DFT results

Compound, Space group, Case, Method, Remark, Result
one Sc atom on free-standing pristine monolayer GaSe, -, -, HSE06+rVV10 on r2SCAN+rVV10 geometries, not checked against measurements; a trap on the path costs more to leave, barrier to pass through the sheet from where it lands 0.61 eV
wurtzite ZnO:Hf with 4.17% cation-site substitution and 4.17% of cation sites vacant for charge compensation, -, "stress-free, one quasi-random Zn44Hf2O48 cell, uniform polarization reversal through the layered hexagonal structure", r2SCAN+rVV10, -, mean travel of the anions relative to the cations 1.138 Å; effective charge of an anion over its travel -1.97 e
hydroxylated α-Al2O3(0001) slab carrying 15.3 bridging OH groups per square nanometer of surface, -, "Mg atom (bonded to 2 C, and to 3 O of the surface) of intact adsorbed Mg(EtCp)2, coverage 0.73 per nm²", HSE06 ΔSCF on r2SCAN+rVV10 geometries, "its lab check passed, but had no case like this; partly dissociated, with a bond stretched by over 18%; its calibration, in a metal, may not carry over", "core-level Mg 2p3/2 binding energy (from the vacuum level of the adsorbate-free surface, calibrated to one measured line) 53.89 eV"
clean Si(001)-2×1 terminated by a monolayer of Ge, -, "neutral S atom on Si's site, 2.36 nm² cell", HSE06-D3(BJ)//r2SCAN+rVV10, r2SCAN+rVV10 missed its lab check; its electronic state is in doubt; may include the trapping of the dopant's carrier, segregation energy from the ninth atomic layer to the second atomic layer (negative if favourable) -1.90 eV; segregation energy from the ninth atomic layer to the third atomic layer (between the dimer rows) (negative if favourable) -0.44 eV; segregation energy from the ninth atomic layer to the third atomic layer (under a dimer row) (negative if favourable) -1.32 eV; segregation energy from the ninth atomic layer to the fourth atomic layer (between the dimer rows) (negative if favourable) -0.32 eV
surface reaction Si2H6(ads) → 2 SiH3(ads) on Mo(321) with (CH3)3CN preadsorbed at a coverage of 3.0 nm⁻², -, 1.67 nm² cell, harmonic transition-state theory on optB88-vdW//rev-vdW-DF2, "the same calculation in rev-vdW-DF2 missed its lab check on clean surfaces' barriers; the layer has a lower arrangement that the search missed; the layer rearranges into a higher form than its reference, and a lower one may exist; the search may have missed a lower arrangement of the layer; the path may rise further; only an estimate, as no saddle converged; may be too fast, as any rise to the separated fragments isn't counted; further bonds break past the saddle", "log10 of the backward rate constant in s⁻¹ (300 °C, per site at unit coverages) -16.6"
conversion of the ring species cyclo[C(CH2CH3)CH2CH2CH2CH]* to cyclo[C(CH2CH3)CH2CH2CHCH]* with release of H* onto Ir(100), -, -, rev-vdW-DF2, not checked against measurements, reaction energy (each species adsorbed separately) -0.51 eV
I loss from SiH2I2* to give SiH2I* and I* on the Si-terminated (112) facet of tetragonal-phase MoSi2 already carrying 14.5 F adatoms per nm², -, 1.24 nm² cell, rev-vdW-DF2, "this method missed its lab check on clean surfaces' barriers; the surface itself rearranges; the layer rearranges into a higher form than its reference, and a lower one may exist; the layer has a lower arrangement that the search missed; may include a further rebuilding of the surface; only an estimate, as no saddle converged", reverse activation barrier from the separately adsorbed products 4.40 eV
MgZnSe2, P-4m2, "Au on Zn's site, an ordered alloy", DD-RSH-CAM, this method missed its lab check, highest stable charge 1 e; lowest stable charge -1 e
the reaction acac* → CH3C(O)CC(CH3)O* + H* on Co/Si-terminated CoSi2(110), -, acac: acetylacetonate, rev-vdW-DF2, not checked against measurements; the surface itself rearranges, reaction energy (each species adsorbed separately) 0.21 eV
bare NiO(100), -, "reaction Ni* + 2 HCl(g) + NH3(g) → Ni vacancy holding 2 H + NiCl2(NH3)(g) at a top Ni atom (originally bonded to 5 O), 1.38 nm² cell", r2SCAN+rVV10, not checked against measurements, overall reaction energy per atom removed -0.63 eV
solid Sr(C13H23)2(thf) (C13H23 has SMILES C=C(C=C([CH2-])C(C)(C)C)C(C)(C)C), -, "molecular crystal, space group P-1, 4 formula units per primitive cell", rev-vdW-DF2, this method missed its lab check on differences between like compounds; this functional's sublimation energies depend on the pseudopotentials, static sublimation energy (no vibrations) 168.8 kJ/mol; sublimation enthalpy at 298 K (estimated as the static energy minus 2RT) 163.9 kJ/mol; energy to separate the crystal into unrelaxed molecules 185.7 kJ/mol; energy change of a free molecule on relaxing from its shape in the crystal -16.9 kJ/mol
polar orthorhombic (Pca21) Hf0.5Zr0.5O2 with Al on 12.5% of the cation sites and Mo on 6.25% of the cation sites, -, "stress-free, one quasi-random Hf13Zr13Al4Mo2O64 cell, uniform polarization reversal with the polar and spacer layers swapping roles", PBEsol, not checked against measurements, "energy of the reversed state relative to the start, with the dopants left in place -17.4 meV per formula unit; spontaneous polarization (half the charge switched along c) 37.1 μC/cm²"